DFT results

[r2SCAN+rVV10] BiPtTe (Pmn2_1, orthorhombic): Bi 6s partial density of states at the Fermi level per eV per Bi atom = 0.10, Bi 6p partial density of states at the Fermi level per eV per Bi atom = 0.31, Pt 5d partial density of states at the Fermi level per eV per Pt atom = 0.47, Te 5s partial density of states at the Fermi level per eV per Te atom = 0.053, Te 5p partial density of states at the Fermi level per eV per Te atom = 0.52
[r2SCAN+rVV10] Ba5P2 (C2/c, monoclinic): Ba 5d partial density of states at the Fermi level per eV per Ba atom = 0.58, P 3p partial density of states at the Fermi level per eV per P atom = 0.078
[DFT-r2SCAN] Nb6Mo5Co (Immm): Nb 4d partial density of states at the Fermi level per eV per Nb atom = 0.42, Mo 4d partial density of states at the Fermi level per eV per Mo atom = 0.62, Co 3d partial density of states at the Fermi level per eV per Co atom = 0.59
[DFT-r2SCAN] LaNi6Al6 (Immm, orthorhombic): La 5d partial density of states at the Fermi level per eV per La atom = 0.71, La 4f partial density of states at the Fermi level per eV per La atom = 0.072, Ni 3d partial density of states at the Fermi level per eV per Ni atom = 0.58, Al 3p partial density of states at the Fermi level per eV per Al atom = 0.39
[DFT-r2SCAN] Sr3Ca3Ag4 (Amm2, orthorhombic): Sr 4d partial density of states at the Fermi level per eV per Sr atom = 0.79, Ca 3d partial density of states at the Fermi level per eV per Ca atom = 0.73, Ag 4d partial density of states at the Fermi level per eV per Ag atom = 0.032
[DFT-r2SCAN] HfZn2Ge2 (Cmcm, orthorhombic): Hf 5d partial density of states at the Fermi level per eV per Hf atom = 0.34, Zn 3d partial density of states at the Fermi level per eV per Zn atom = 0.012, Ge 4s partial density of states at the Fermi level per eV per Ge atom = 0.043, Ge 4p partial density of states at the Fermi level per eV per Ge atom = 0.22
[DFT-r2SCAN] Zr2SnGeTe2 (P-4m2, tetragonal): Zr 4d partial density of states at the Fermi level per eV per Zr atom = 0.33, Sn 5s partial density of states at the Fermi level per eV per Sn atom = 0.014, Sn 5p partial density of states at the Fermi level per eV per Sn atom = 0.070, Ge 4s partial density of states at the Fermi level per eV per Ge atom = 0.019, Ge 4p partial density of states at the Fermi level per eV per Ge atom = 0.057, Te 5s partial density of states at the Fermi level per eV per Te atom = 0.003
[DFT-r2SCAN] MgPd4Bi (C2/m, monoclinic): Pd 4d partial density of states at the Fermi level per eV per Pd atom = 0.33, Bi 6s partial density of states at the Fermi level per eV per Bi atom = 0.095, Bi 6p partial density of states at the Fermi level per eV per Bi atom = 0.60
[DFT-r2SCAN] V3WMo (C2/m, monoclinic): V 3d partial density of states at the Fermi level per eV per V atom = 1.08, W 5d partial density of states at the Fermi level per eV per W atom = 0.58, Mo 4d partial density of states at the Fermi level per eV per Mo atom = 0.57
[DFT-r2SCAN] Ba4O3F (Pm-3m): Ba 5d partial density of states at the Fermi level per eV per Ba atom = 0.44, O 2p partial density of states at the Fermi level per eV per O atom = 0.020, F 2p partial density of states at the Fermi level per eV per F atom = 0.009
[DFT-r2SCAN] Sc2Pt4AlGe (Amm2, orthorhombic): Sc 3d partial density of states at the Fermi level per eV per Sc atom = 0.36, Pt 5d partial density of states at the Fermi level per eV per Pt atom = 0.13, Al 3p partial density of states at the Fermi level per eV per Al atom = 0.33, Ge 4s partial density of states at the Fermi level per eV per Ge atom = 0.030, Ge 4p partial density of states at the Fermi level per eV per Ge atom = 0.24
[DFT-r2SCAN] La2Pd4CuSb3 (P-4m2, tetragonal): La 5d partial density of states at the Fermi level per eV per La atom = 0.51, La 4f partial density of states at the Fermi level per eV per La atom = 0.085, Pd 4d partial density of states at the Fermi level per eV per Pd atom = 0.20, Cu 3d partial density of states at the Fermi level per eV per Cu atom = 0.080, Sb 5s partial density of states at the Fermi level per eV per Sb atom = 0.019, Sb 5p partial density of states at the Fermi level per eV per Sb atom = 0.31
[DFT-r2SCAN] Ni2RhP (Cmcm, orthorhombic): Ni 3d partial density of states at the Fermi level per eV per Ni atom = 0.64, Rh 4d partial density of states at the Fermi level per eV per Rh atom = 0.77, P 3p partial density of states at the Fermi level per eV per P atom = 0.24
[DFT-r2SCAN] Ti5Bi (P-62m, hexagonal): Ti 3d partial density of states at the Fermi level per eV per Ti atom = 1.05, Bi 6s partial density of states at the Fermi level per eV per Bi atom = 0.015, Bi 6p partial density of states at the Fermi level per eV per Bi atom = 0.17
[r2SCAN+rVV10] Cu3TiTe4 (P-43m, cubic): Cu 3d partial density of states at the Fermi level per eV per Cu atom = 0.55, Ti 3d partial density of states at the Fermi level per eV per Ti atom = 1.20, Te 5s partial density of states at the Fermi level per eV per Te atom = 0.006, Te 5p partial density of states at the Fermi level per eV per Te atom = 0.92
[DFT-r2SCAN] HfZr2Ni2Pd2As4 (Pm, monoclinic): Hf 5d partial density of states at the Fermi level per eV per Hf atom = 0.16, Zr 4d partial density of states at the Fermi level per eV per Zr atom = 0.17, Ni 3d partial density of states at the Fermi level per eV per Ni atom = 0.15, Pd 4d partial density of states at the Fermi level per eV per Pd atom = 0.063, As 4s partial density of states at the Fermi level per eV per As atom = 0.004, As 4p partial density of states at the Fermi level per eV per As atom = 0.065
[DFT-r2SCAN] Ac2RhSi3 (Fmmm): Ac 6d partial density of states at the Fermi level per eV per Ac atom = 0.36, Ac 5f partial density of states at the Fermi level per eV per Ac atom = 0.048, Rh 4d partial density of states at the Fermi level per eV per Rh atom = 0.22, Si 3p partial density of states at the Fermi level per eV per Si atom = 0.17
[r2SCAN+rVV10] La2SnBi (Cmcm, orthorhombic): La 5d partial density of states at the Fermi level per eV per La atom = 0.67, La 4f partial density of states at the Fermi level per eV per La atom = 0.044, Sn 5s partial density of states at the Fermi level per eV per Sn atom = 0.004, Sn 5p partial density of states at the Fermi level per eV per Sn atom = 0.43, Bi 6s partial density of states at the Fermi level per eV per Bi atom = 0.001, Bi 6p partial density of states at the Fermi level per eV per Bi atom = 0.067
[DFT-r2SCAN] TiRuPtZn (F-43m, cubic): Ti 3d partial density of states at the Fermi level per eV per Ti atom = 0.098, Ru 4d partial density of states at the Fermi level per eV per Ru atom = 0.15, Pt 5d partial density of states at the Fermi level per eV per Pt atom = 0.070, Zn 3d partial density of states at the Fermi level per eV per Zn atom = 0.002
[DFT-r2SCAN] PtAu5 (C2/m, monoclinic): Pt 5d partial density of states at the Fermi level per eV per Pt atom = 0.46, Au 5d partial density of states at the Fermi level per eV per Au atom = 0.099
[DFT-r2SCAN] BaCa3Ga2 (Cmmm, orthorhombic): Ba 5d partial density of states at the Fermi level per eV per Ba atom = 0.84, Ca 3d partial density of states at the Fermi level per eV per Ca atom = 0.48, Ga 4s partial density of states at the Fermi level per eV per Ga atom = 0.015, Ga 4p partial density of states at the Fermi level per eV per Ga atom = 0.99
[DFT-r2SCAN] Ti3P-type La3Ge: La 5d partial density of states at the Fermi level per eV per La atom = 0.81, La 4f partial density of states at the Fermi level per eV per La atom = 0.072, Ge 4s partial density of states at the Fermi level per eV per Ge atom = 0.015, Ge 4p partial density of states at the Fermi level per eV per Ge atom = 0.16
[DFT-r2SCAN] Ca2PtIn8 (P4/mmm, tetragonal): Ca 3d partial density of states at the Fermi level per eV per Ca atom = 0.34, Pt 5d partial density of states at the Fermi level per eV per Pt atom = 0.18, In 5s partial density of states at the Fermi level per eV per In atom = 0.082, In 5p partial density of states at the Fermi level per eV per In atom = 0.28
[r2SCAN+rVV10] La3RuBi (P63/mmc): La 5d partial density of states at the Fermi level per eV per La atom = 1.00, La 4f partial density of states at the Fermi level per eV per La atom = 0.11, Ru 4d partial density of states at the Fermi level per eV per Ru atom = 0.15, Bi 6s partial density of states at the Fermi level per eV per Bi atom = 0.042, Bi 6p partial density of states at the Fermi level per eV per Bi atom = 0.23
[DFT-r2SCAN] Y4Pd2Ag (R-3m): Y 4d partial density of states at the Fermi level per eV per Y atom = 0.76, Pd 4d partial density of states at the Fermi level per eV per Pd atom = 0.11, Ag 4d partial density of states at the Fermi level per eV per Ag atom = 0.081
[DFT-r2SCAN] Pd8Al2Sb (C2/m, monoclinic): Pd 4d partial density of states at the Fermi level per eV per Pd atom = 0.27, Al 3p partial density of states at the Fermi level per eV per Al atom = 0.34, Sb 5s partial density of states at the Fermi level per eV per Sb atom = 0.079, Sb 5p partial density of states at the Fermi level per eV per Sb atom = 0.43
[r2SCAN+rVV10] Tl3Pu2SnTe6 (C2/m, monoclinic): Tl 6s partial density of states at the Fermi level per eV per Tl atom = 0.016, Tl 6p partial density of states at the Fermi level per eV per Tl atom = 0.015, Pu 6d partial density of states at the Fermi level per eV per Pu atom = 0.055, Pu 5f partial density of states at the Fermi level per eV per Pu atom = 1.38, Sn 5s partial density of states at the Fermi level per eV per Sn atom = 0.070, Sn 5p partial density of states at the Fermi level per eV per Sn atom = 0.012
[DFT-r2SCAN] Y5GeSi2 (I4/mcm, tetragonal): Y 4d partial density of states at the Fermi level per eV per Y atom = 1.30, Ge 4s partial density of states at the Fermi level per eV per Ge atom = 0.017, Ge 4p partial density of states at the Fermi level per eV per Ge atom = 0.13, Si 3p partial density of states at the Fermi level per eV per Si atom = 0.18
[DFT-r2SCAN] TaVGeC (P6_3mc, hexagonal): Ta 5d partial density of states at the Fermi level per eV per Ta atom = 0.38, V 3d partial density of states at the Fermi level per eV per V atom = 0.80, Ge 4s partial density of states at the Fermi level per eV per Ge atom = 0.033, Ge 4p partial density of states at the Fermi level per eV per Ge atom = 0.19, C 2p partial density of states at the Fermi level per eV per C atom = 0.086
[DFT-r2SCAN] Ni20Sn3B6 (Fm-3m, cubic): Ni 3d partial density of states at the Fermi level per eV per Ni atom = 0.72, Sn 5s partial density of states at the Fermi level per eV per Sn atom = 0.047, Sn 5p partial density of states at the Fermi level per eV per Sn atom = 0.36, B 2p partial density of states at the Fermi level per eV per B atom = 0.31
[DFT-r2SCAN] Y3Cu2Al4 (C2/m): Y 4d partial density of states at the Fermi level per eV per Y atom = 0.73, Cu 3d partial density of states at the Fermi level per eV per Cu atom = 0.094, Al 3p partial density of states at the Fermi level per eV per Al atom = 0.24
[DFT-r2SCAN] LaIrAl11 (C2/m, monoclinic): La 5d partial density of states at the Fermi level per eV per La atom = 0.57, La 4f partial density of states at the Fermi level per eV per La atom = 0.16, Ir 5d partial density of states at the Fermi level per eV per Ir atom = 0.35, Al 3p partial density of states at the Fermi level per eV per Al atom = 0.21